| formula | space group | system | method | remark | result |
|---|---|---|---|---|---|
| Pd2In | Pnma | (001) surface plane, outermost layer Pd, subsurface In | r2SCAN | - | workfunction 4.4 eV |
| ordered Ga0.25Al0.75P | P-43m | Si substitutional on Al | r²SCAN with HSE06 band edges | - | (+1/0) charge transition level above the VBM 2.15 eV; donor ionization energy (+1/0) 0.16 eV |
| TiNbIr2 | P4/mmm | (100) surface, ending in half a plane of Ir over TiNb | r2SCAN | - | average surface stress (f_xx + f_yy)/2 (positive in tension) 2.9 N/m |
| Cu2AlBSe4 | I-4 | self-trapped hole | r2SCAN | no self-trapped carrier was found | stabilisation energy of the self-trapped state 0.00 eV |
| SrZrO3 | Pnma | neutral O vacancy, site 4c at 0.48 0.25 0.57, O-rich | r2SCAN | - | formation enthalpy 7.1 eV |
| La5N4F | Immm | (001) surface plane, outermost layer a half layer of LaF, subsurface N | r2SCAN | - | average surface stress (f_xx + f_yy)/2 (positive in tension) 0.7 N/m |
| HgInAsSe | R3m | Se monovacancy, defect formation energy minimized over growth conditions | r²SCAN+rVV10 with HSE06 band edges | further charges may be stable | midgap formation energy 0.80 eV |
| ZnFe2(SeO3)4 | Pc | (010) surface, ending in 2 O over Se | r²SCAN+U | - | occupied surface-state energy referenced to the valence band top 0.69 eV; average surface stress (f_xx + f_yy)/2 (positive in tension) 0.1 N/m |
| double perovskite La2MgPtO6 | - | Pt monovacancy | r²SCAN with HSE06 band edges | further charges may be stable | (0/−3) charge transition level above the VBM 0.67 eV; (0/−3) charge transition level below the CBM 3.23 eV; (−3/−4) charge transition level above the VBM 1.09 eV; (−3/−4) charge transition level below the CBM 2.81 eV |
| Ge (germanium) | - | complex of substitutional As and substitutional B | HSE06 | - | binding energy E_b for (As_Ge–B_Ge)^× from As_Ge^• + B_Ge′ (energy cost of separating the pair) 0.23 eV |
| beta-rhenium tetrachloride | P2/c | (010) surface plane, outermost layer Cl, subsurface Cl | r²SCAN+rVV10 | - | theoretical band gap at the surface 1.39 eV |
| carlfriesite (CaTe3O8) | - | O monovacancy, 8f site at (0.1, 0.24, 0.12), most favorable growth conditions for the defect | r²SCAN with HSE06 band edges | further charges may be stable; From another starting structure this defect rearranged the whole cell, so a lower form exists, its energies are upper limits, and its levels may be wrong | formation energy (charge +2, Fermi level at VBM) -1.80 eV; formation energy (charge +1, Fermi level at VBM) -0.39 eV; formation energy (charge 0, Fermi level at VBM) 0.76 eV |
| RhGeTe3 | R-3 | Se on Te's site, in the growth that favours it most | r²SCAN+rVV10 with HSE06 band edges | - | formation energy (charge 0, Fermi level at VBM) 0.27 eV; formation energy (charge -1, Fermi level at VBM) 1.31 eV; formation energy (charge -2, Fermi level at VBM) 2.43 eV |
| YBiO4 | C2/c | - | r2SCAN | - | E_f -2.2 eV/atom |
| β-gallium(III) oxide | C2/m | complex of a Mg substitutional on Ga and a Zn substitutional on Ga | HSE06 | another spin is within 0.1 eV | total magnetic moment in charge state 0 2 μB |
| orthorhombic yttrium fluoride | - | Tm substitutional on Y, defect formation energy minimized over growth conditions | r²SCAN with HSE06 band edges | - | formation energy (charge 0, Fermi level at VBM) 0.15 eV |